Crystal, Case, Method, Remark, Thermochemical threshold energy at 0 K [eV]
gas-phase dissociative ionization e⁻ + TeH(NEtMe) → TeH⁺ + NEtMe + 2 e⁻, -, ωB97M-V//ωB97X-D3(BJ), not checked against measurements, 10.66
electron-attachment-induced cleavage of vapor-phase SnBrI₃ into neutral SnBrI₂ and the atomic iodine anion, -, r²SCAN-D4//ωB97X-D3(BJ), not checked against measurements, -0.82
gas-phase ion-pair formation e⁻ + Zn(CH2SiMe3)Cl → ZnCl⁻ + CH2SiMe3⁺ (rearranged) + e⁻, -, ωB97M-V//ωB97X-D3(BJ), not checked against measurements, 7.44
reaction As(NH₂)₃(g) + e⁻ → As(NH₂)₂⁺(g) + NH₂(g) + 2e⁻, -, B2GP-PLYP-D3(BJ)//ωB97X-D3(BJ), not checked against measurements, 9.27
gas-phase ion-pair formation e⁻ + BMe2Br → BMe2⁺ + Br⁻ + e⁻, -, r²SCAN-D4//ωB97X-D3(BJ), not checked against measurements, 7.25
gas-phase ion-pair formation e⁻ + SnMe2F2 → SnMeF2⁻ + CH3⁺ + e⁻, -, B2GP-PLYP-D3(BJ)//ωB97X-D3(BJ), not checked against measurements, 9.79
CCl₂⁻ production from C₂Cl₄ by gas-phase dissociative attachment (neutral fragment CCl₂), parent molecule: tetrachloroethylene, ωB97M-V//ωB97X-D3(BJ), not checked against measurements, 3.31
Cl⁺ fragment ion production via e⁻ + LaCl₂ → LaCl + Cl⁺ + 2e⁻ in the gas phase, -, ωB97M-V//ωB97X-D3(BJ), not checked against measurements; a ground state's spin is unsure; spin-contaminated, 18.17
gas-phase dissociative electron attachment e⁻ + ZnMe(OEt) → ZnMe + OEt⁻, -, r²SCAN-D4//ωB97X-D3(BJ), not checked against measurements, 2.03
the gas-phase dissociative electron attachment e⁻ + HfCl2 → HfCl + Cl⁻, -, CCSD(T)//ωB97X-D3(BJ), not checked against measurements; spin-contaminated, 1.63
dissociative ionization of gaseous GeF₂(NH₂) by electron impact to give GeF₂ + NH₂⁺ + 2 e⁻, -, CCSD(T)//ωB97X-D3(BJ), not checked against measurements, 12.48
electron-attachment-induced cleavage of vapor-phase CuCl(OH₂) into neutral Cu(OH₂) and the atomic chlorine anion, -, PBE0-D3(BJ)//ωB97X-D3(BJ), not checked against measurements, 1.08